Crystal & Case & Method & Remark & Lasting energy change (of the relaxed slab and whatever left it, at rest, over the untouched slab and the free projectile) [eV] \\
\hline
initially adsorbate-free p(2×2) asymmetric-dimer Si(100) slab with F added at an areal density of 13.5 nm⁻² & one impact of a neutral 25 eV Xe atom, along the normal, straight-in line passing 0.72 Å from F (z = +1.0 Å) and 1.81 Å from Si (z = −0.2 Å), z from the top, slab at 0 K & RPBE on r2SCAN geometries & not checked against measurements; a longer run might end differently; one trajectory, not a mean & 3.81 \\
bare ($\bar{1}$11)-oriented monoclinic HfO$_{2}$ surface & one impact of a neutral 25 eV C atom, 0° incidence, aim 0.1 Å from the highest Hf atom, line of flight 1.69 Å from O at 0 Å and 0.10 Å from Hf at −0.9 Å relative to the top, T$_{slab}$ = 0 K & DFT-r2SCAN & not checked against measurements; one trajectory, not a mean; too near zero to tell its sign & 0.11 \\